With SevenNet-0 (machine-learned potential), we obtain for a (001)-oriented surface of NaSb (P2$_1$/c) (5.5 Å thick film) a γ$_{surf}$ of 0.14 J/m2. Calculations on NaSnN (P63mc) with HSE06 yield a calculated maximum bandgap in the neighbourhood of the Fermi energy of 1.786 eV and a calculated HOMO-LUMO energy gap ΔE$_{HL}$ of 1.786 eV. With PBEsol, we obtain for the (010) surface of W3GeSi5 (Fmm2) (13.7 Å film) a γ$_{surf}$ of 2.58 J/m2. With HSE06@PBE, we obtain for InAlO$_3$ (R3m) a calculated maximum bandgap in the neighbourhood of the Fermi energy of 3.750 eV and a calculated HOMO-LUMO energy gap ΔE$_{HL}$ of 3.750 eV.